DFT results

CaPdPtGe2(100) slab [I-4m2], film thickness 8.6 Å
functional: optB88-vdW
density of states within about 0.2 eV of the Fermi energy: 0.520 states/eV per atom

Sc6PtCu5(010) slab [Cmmm], film thickness 6.8 Å
functional: PBEsol
density of states within about 0.2 eV of the Fermi energy: 0.914 states/eV per atom

W2Cr, (101)-oriented film, roughly 12 Å in thickness, a {310} face of the cubic parent, outermost tungsten substituted with molybdenum
functional: HSE06
density of states within about 0.2 eV of the Fermi energy: 0.463 states/eV per atom

α-NiMoO4, Pt atom occupying a Ni lattice site (site 2 of 2), 1-in-4 replacement
functional: r²SCAN+rVV10
total spin magnetic moment of the cell: 6 μB
maximum spin magnetic moment on a single atom: 1.660 μB

hexagonal perovskite Ba5Ta4O15, Ir atom occupying a Ta lattice site (3-fold site), 1-in-4 replacement
functional: PBEsol
total spin magnetic moment of the cell: 2 μB

La2Sc [R32]
functional: PET-OMat-S (machine-learned potential)
volume: 33.0 A^3/atom

InSb2Se [R3m]
functional: rVV10
lowest zone-centre optic mode frequency (negative when imaginary): 43.13 cm-1

MgBeSe2 [Cm]
functional: PBEsol
lowest zone-centre optic mode frequency (negative when imaginary): 55.26 cm-1

La4SbAs2Te [P2/m], Se atom occupying a Te lattice site, 1-in-4 replacement
functional: PBEsol
density of states within about 0.4 eV of the Fermi energy: 0.313 states/eV per atom

CaIn2SnTe4 [P2/m], neutral Ca interstitial, 32-atom supercell, elemental reference states
functional: LDA
remark: doubtful: it includes the strain energy of another functional's geometry
ΔEf: -2.01 eV

Li3SbO4 [P2/c]
functional: PBEsol
remark: doubtful
hole conductivity effective mass (directional harmonic mean): 1.785 mₑ

Hf6NiSe2(10-10) slab [P-62m], film thickness 6.3 Å
functional: HSE06
remark: doubtful: it includes the strain energy of another functional's geometry
surface energy γ: 1.37 J/m^2